Simulation summary

According to DFT-PBEsol, Al6Ni5Pd [No. 12] (biaxial ε_∥ = -1.5%, (010) plane) has a volume of 12 Å³ per atom.
According to PET-OMat-S (machine-learned potential), FeMgO2 [No. 166] (ε_[1-100] = +2%, uniaxial) has a volume of 10 Å³ per atom.
At the DFT-PBEsol level, Cd2AsI [No. 166] shows a volume of 26 Å³ per atom.
According to DFT-PBE, Y3Sc2AlN6 [P3m1] (P3m1 order with 7% unlike pairs) has a volume of 13 Å³ per atom.
According to EAM (force field), AgAu3Pd4 [No. 12] (biaxial ε_∥ = -1.5%, (100) plane) has a volume of 16 Å³ per atom.
According to PET-MAD-S 1.6 (machine-learned potential), Pd8PI [No. 81] (ε_[110] = +2%, uniaxial) has a volume of 16 Å³ per atom.
At the PET-OMat-S (machine-learned potential) level, Ta2WHfSi4 [No. 6] shows a volume of 16 Å³ per atom.
According to DFT (LDA), L10 TiGa [P4/mmm] has a volume of 15 Å³ per atom.
At the DFT-PBEsol level, GeSiCSn [No. 160] shows a volume of 18 Å³ per atom.
According to PET-OMat-S (machine-learned potential), ordered PbW0.5Mo0.5O4 [No. 82] (biaxial ε_∥ = +1.5%, (100) plane) has a volume of 16 Å³ per atom.
At the Tersoff (force field) level, ordered Ge0.2Si0.8 [No. 166] (biaxial ε_∥ = -1%, (0001) plane) shows a volume of 20 Å³ per atom.
According to DFT-PBE, CrVN2 [No. 194] (remark: doubtful) has a volume of 8 Å³ per atom.